Calculated properties

[GGA-PBEsol] rhombohedral Ca2BiSbO6 [R-3], tin dopant on an antimony site (Sn(Sb)), 1 in 4: substitution energy = 0.82 eV
[GGA-PBEsol] VMoSb4 [Cm], As substituting for Sb (next to 2 Mo, 3 Sb and 1 V), 1 in 24: substitution energy = -0.41 eV
[rVV10] trigonal TiMo3S2Te6 [P3m1], selenium dopant on a tellurium site (Se(Te)) (site 1 of 6), 1 in 24: substitution energy = -0.91 eV
[HSE06] Zn7S4Se3 [Cm], Al substituting for Zn (site 4 of 7), 1 in 14 (remark: doubtful: the cell, or its vacuum, may be too small for this result): substitution energy = 1.52 eV
[r2SCAN+rVV10] tetragonal Ti2MoGa2 [P4/mbm], germanium dopant on a gallium site (Ge(Ga)), 1 in 12: substitution energy = -0.77 eV
[GGA-PBEsol] Ti2MnFePt2Ga2 [P-4m2], Ag substituting for Pt (site 2 of 2), 1 in 8: substitution energy = 2.36 eV
[SevenNet-0 (machine-learned potential)] orthorhombic Pd13In3 [Amm2], cadmium dopant on an indium site (Cd(In)) (next to 1 In and 11 Pd), 1 in 6: substitution energy = 0.72 eV
[MACE-MPA-0 (machine-learned potential)] La2AlSi [Pmc21], As substituting for Si, 1 in 8: substitution energy = -1.10 eV
[HSE06] palmierite-type Sr3V2O8, rhodium dopant on a strontium site (Rh(Sr)) (10-fold site), 1 in 6: substitution energy = 7.94 eV
[HSE06] Cu3Au-type VIr3, indium dopant on a vanadium site (In(V)), 1 in 8: substitution energy = 1.83 eV
[r²SCAN] h-TiAl2, antimony dopant on an aluminum site (Sb(Al)) (site 1 of 3), 1 in 24: substitution energy = 1.09 eV
[MACE-MPA-0+D3(BJ) (machine-learned potential)] orthorhombic LiH2SeI [Pmma], arsenic dopant on a selenium site (As(Se)), 1 in 8: substitution energy = 1.36 eV
[HSE06] ZrIrAs [P31m], Si substituting for As (next to 3 Ir and 6 Zr), 1 in 9: substitution energy = -0.63 eV
[vdW-DF-C09] orthorhombic Ti2Co3Al [Cmmm], tantalum dopant on a titanium site (Ta(Ti)), 1 in 8 (remark: doubtful: it includes the strain energy of another functional's geometry): substitution energy = 0.81 eV
[vdW-DF2] rhombohedral ordered KTa0.75Nb0.25O3 [R-3m], strontium dopant on a potassium site (Sr(K)) (site 1 of 2), 1 in 8 (remark: doubtful: it includes the strain energy of another functional's geometry): substitution energy = -2.24 eV
[HSE06] orthorhombic Mg2CdS2Se [Cmc21], beryllium dopant on a magnesium site (Be(Mg)), 1 in 12: substitution energy = 1.27 eV
[AM05] monoclinic CaWO4 [C2/c], hafnium dopant on a calcium site (Hf(Ca)), 1 in 4 (remark: doubtful: it includes the strain energy of another functional's geometry): substitution energy = 1.70 eV
[optB88-vdW] trigonal Pd2In3 [P-3m1], iron dopant on a palladium site (Fe(Pd)), 1 in 12 (remark: doubtful: it includes the strain energy of another functional's geometry): substitution energy = 1.74 eV
[optB88-vdW] A15 Nb3Ge [Pm-3n], tin dopant on a niobium site (Sn(Nb)), 1 in 24 (remark: doubtful: it includes the strain energy of another functional's geometry): substitution energy = 0.71 eV
[vdW-DF2] tetragonal LiAgAl2Se4 [I-42m], mercury dopant on a silver site (Hg(Ag)), 1 in 5: substitution energy = 1.48 eV
[r2SCAN+D3(BJ)-ATM+SOC] rhombohedral CdZn6S7 [R3m], iodine dopant on a sulfur site (I(S)) (site 4 of 7), 1 in 21 (remark: doubtful: it includes the strain energy of another functional's geometry): substitution energy = 2.96 eV
[GGA-PBEsol] D019 Ti3In [P63/mmc], Na substituting for Ti, 1 in 18: substitution energy = 2.02 eV
[LDA] C15 TiCr2, hafnium dopant on a titanium site (Hf(Ti)), 1 in 8: substitution energy = 0.15 eV
[r²SCAN] tetragonal Hf3Cu [P4/mmm], zinc dopant on a copper site (Zn(Cu)), 1 in 8: substitution energy = -0.07 eV
[r²SCAN] Sc2IrNi3 [R-3m], Mn substituting for Sc, 1 in 8 (remark: doubtful: it includes the strain energy of another functional's geometry): substitution energy = 1.04 eV
[N12] orthorhombic ordered Ga0.75Al0.25P0.5Sb0.5 [Cmm2], tin dopant on a gallium site (Sn(Ga)) (site 2 of 2), 1 in 12 (remark: doubtful: it includes the strain energy of another functional's geometry): substitution energy = 1.19 eV
[HSE06] rhombohedral ordered Sn0.5Ge0.5S0.25Te0.75 [R3m], antimony dopant on a tin site (Sb(Sn)) (3-fold site), 1 in 8 (remark: doubtful: it includes the strain energy of another functional's geometry): substitution energy = 1.34 eV
[r²SCAN] tetragonal WPd7 [I4/mmm], platinum dopant on a palladium site (Pt(Pd)) (next to 8 Pd and 4 W), 1 in 28: substitution energy = -0.32 eV
[r2SCAN+SOC] monoclinic ordered GaAs0.6Sb0.4 [Cm], germanium dopant on an antimony site (Ge(Sb)), 1 in 6 (remark: doubtful: it includes the strain energy of another functional's geometry): substitution energy = 0.52 eV
[GGA-PBEsol] trigonal Ba3Ru2NiO9 [P-3m1], iron dopant on a ruthenium site (Fe(Ru)), 1 in 4 (remark: not the ground state): substitution energy = -0.51 eV
[r2SCAN+SOC] monoclinic CdGa4Sb4Se [Cm], sulfur dopant on an antimony site (S(Sb)) (site 2 of 4), 1 in 12 (remark: doubtful: it includes the strain energy of another functional's geometry): substitution energy = 0.20 eV
[r²SCAN] cubic VMo [Pm-3m], hafnium dopant on a vanadium site (Hf(V)), 1 in 16: substitution energy = 0.93 eV